## P4/nmm LaOF(100) on Fd-3m Ge(110), fit 3
r²SCAN+rVV10 with HSE06 band edges results
VBO (film − the substrate): -4.04 eV
CBO (film − the substrate): 1.68 eV

## Sc₃Ni₂Si₃ [Cmcm]
DFT-r2SCAN results
crystal density: 4.47 g/cc
decomposition energy (negative if stable): -3 meV atom⁻¹
cohesive energy Ec: 5.33 eV atom⁻¹
density of states at the Fermi energy: 0.31 per eV per atom

## bilayer with WSe₂ on top of MoTe₂
HSE06 with r²SCAN's spin-orbit shift results
calculated band gap Eg of the bottom layer: 1.37 eV
calculated band gap Eg of the top layer: 1.72 eV

## NbSi₂ deposited on CdS(0001)
r²SCAN with HSE06 band edges results
remark: this method failed a lab check: a barrier's change between two contacts on one III–V crystal; this method failed a lab check: a barrier's change between two nitrides or other such compounds on Si or Ge
n-type SBH: -0.177 eV
p-type SBH: 2.34 eV

## cubic FeNi₃(110) on top of cubic DyH₂(110)
r²SCAN+rVV10 results
work of separation: 3.41 J m-2
smallest cross-interface atomic separation: 1.64 Å
work function difference (film minus the substrate): 2.51 eV

## monoclinic Ni₅Ge₃(100) on top of cubic GaN(100)
r²SCAN+rVV10 results
smallest cross-interface atomic separation: 1.90 Å
interface dipole barrier: -2.40 eV

## hexagonal AuSn(101̄1) on top of orthorhombic La₄O₄Se₃(010)
r²SCAN+rVV10 results
remark: this method failed a lab check: work of separation
work of separation: 1.14 J m-2

## Fm-3m VN(100) on Pn-3m SiC2N4(100)
r²SCAN+rVV10 with HSE06 band edges results
remark: this method failed a lab check: a barrier's change between two metals on one substrate
n-type SBH: 2.79 eV
p-type SBH: 2.77 eV

## P63mc GaN(10-10) on Pmc21 AlGaN2(010) [wurtzite (10-10)]
r²SCAN+rVV10 with HSE06 band edges results
VBO (film − the substrate): 0.417 eV
CBO (film − the substrate): -0.773 eV

## tetragonal CuAlSe₂(103) on top of hexagonal K₃P(101̄0)
r²SCAN+rVV10 results
work of separation: 0.642 J m-2
smallest cross-interface atomic separation: 3.16 Å
interface dipole barrier: 2.90 eV

## cubic TlBr(110) on top of cubic BaSnO₃(110), coincidence cell 2
r²SCAN+rVV10 results
work of separation: 1.04 J m-2
smallest cross-interface atomic separation: 2.59 Å
interface dipole barrier: -0.466 eV

## L10 NbIr(101) on top of rhombohedral Ga₂O₃(0001)
r²SCAN+rVV10 results
smallest cross-interface atomic separation: 2.05 Å
interface dipole barrier: 0.168 eV

## Pna21 ZnSiN2(010) on Pnma Sr2Si(100)
r²SCAN+rVV10 with HSE06 band edges results
VBO (film − the substrate): -2.06 eV
CBO (film − the substrate): 2.03 eV

## monoclinic MgWO₄(010)/hexagonal BaNiO₃(112̄0) interface
r²SCAN+rVV10 with HSE06 band edges results
VBO (film − the substrate): -0.168 eV
CBO (film − the substrate): 1.45 eV

## trigonal PtSe₂(0001) on top of monoclinic LaVO₄(001)
r²SCAN+rVV10 results
remark: this method failed a lab check: work of separation
work of separation: 0.380 J m-2

## tetragonal FePt(101)/rhombohedral GaF₃(011̄2)
r²SCAN+rVV10 with HSE06 band edges results
remark: this method failed a lab check: a barrier's change between two metals on one substrate
n-type SBH: 2.34 eV
p-type SBH: 5.42 eV

## I41/amd BaCu2O2(112) on Amm2 La4O4Se3(100)
r²SCAN+rVV10 with HSE06 band edges results
VBO (film − the substrate): 0.149 eV
CBO (film − the substrate): 0.504 eV

## tetragonal YSi₂(001) on top of cubic CaS(100), coincidence cell 2
r²SCAN+rVV10 results
smallest cross-interface atomic separation: 2.75 Å
interface dipole barrier: 1.12 eV

## Li₂PtAl [F4̄3m], (331) surface plane
DFT-r2SCAN results
surface energy: 1.05 J m-2

## cubic Ge(110)/orthorhombic CaH₂(011) interface, coincidence cell 2
r²SCAN+rVV10 with HSE06 band edges results
VBO (film − the substrate): 2.65 eV
CBO (film − the substrate): -0.805 eV

## monolayer GeS/TiN(110) interface
r²SCAN+rVV10 results
remark: the sheet didn't stay whole
ideal work of separation (unrelaxed): 3.04 J m-2
equilibrium interlayer distance deq: 2.06 Å
work function Φ of the contact: 3.06 eV
change in E_vac after adding the 2D layer: 1.50 eV

## half-Heusler YNiSb(110)/cubic SrTiO₃(110) interface
r²SCAN+rVV10 with HSE06 band edges results
VBO (film − the substrate): 3.15 eV
CBO (film − the substrate): 0.213 eV

## Fm-3m YSe(100) on Cmcm TiSi2(010)
r²SCAN+rVV10 results
smallest cross-interface atomic separation: 2.77 Å
work function difference (film minus the substrate): -2.31 eV

## cubic SnTe(110) on top of tetragonal CuInS₂(110)
r²SCAN+rVV10 results
work of separation: 0.521 J m-2
smallest cross-interface atomic separation: 2.65 Å
interface dipole barrier: -0.517 eV